Ba₃O₉SnTi₂ (#65) by DFT (PBE) -> volume per atom 13.6 Å³ per atom
In3Ga2AlP6 (Cm) by r2SCAN meta-GGA -> hole effective mass (harmonic mean over directions) 0.264 m₀
Fe₂O₁₄P₄Sr (#2), ferromagnetic (001) sheets with alternating magnetization by DFT (PBEsol) -> computed band gap 0.68 eV
ordered AgTa₀.₅Nb₀.₅O₃ (#146), ε_biax = +1.2% in the (0001) plane by DFT (PBE) -> hole effective mass (harmonic mean over directions) 2.225 m₀
η-carbide CFe₆W₆ by DFT (PBE) -> formation enthalpy -0.06 eV/atom
Mn2TiO5 (Cmcm) by PBE+U -> maximum local spin moment 3.890 μ_B
InGaAlN3 (Imm2) by PET-OMat-S (machine-learned potential) -> formation enthalpy -0.59 eV/atom
Cu₇Ni (#225), ε_biax = -1% in the (001) plane by DFT (PBEsol) -> density ρ 9.397 g/cm3, mean nearest-neighbour distance 2.486 Å, minimum first-shell coordination distance d_min of Cu 2.486 Å, longest center-to-vertex distance in the Cu coordination polyhedron 2.516 Å, ε_⊥ (normal to the (001) plane) 1.387 %
Sr2IrPdO6 (I4/m), on the lattice of Sr2IrNiO6 by DFT-LDA -> near-Fermi-level density of states (DOS, window half-width ≈ 0.2 eV) 0.958 states/eV per atom, maximum local spin moment 0.001 μ_B
ordered LiTa₀.₅Nb₀.₅O₃ (#148), ε_biax = -2.4% in the (0001) plane by DFT (PBEsol) -> ε_⊥ (normal to the (0001) plane) 1.780 %
HfO₄Sn (#65), +3% uniaxial deformation along [100], cell otherwise fixed by DFT (PBE) -> lowest zone-centre optic mode frequency (negative when imaginary) 109.9 1/cm, mean high-frequency relative permittivity 4.616
BeCd₃S₃Se (#156) by r2SCAN meta-GGA -> CBM effective mass 0.18 m₀
half-Heusler InLiSn (#216) by PBE+D3(BJ) -> lowest zone-centre optic mode frequency (negative when imaginary) 153.5 1/cm
orthorhombic CuSe, uniaxially strained by +1.5% along [001] by PBE+D3(BJ) -> near-Fermi-level density of states (DOS, window half-width ≈ 0.4 eV) 0.346 states/eV per atom
Ga4TeSe2S (P3m1), -1.5% biaxial strain in the (0001) plane by PBE+D3(BJ) -> volume per atom 24.6 Å³ per atom
C₅Hf₂NbTi₂ (#160), ε_biax = -0.75% in the (0001) plane by DFT (PBE) -> volume per atom 11.2 Å³ per atom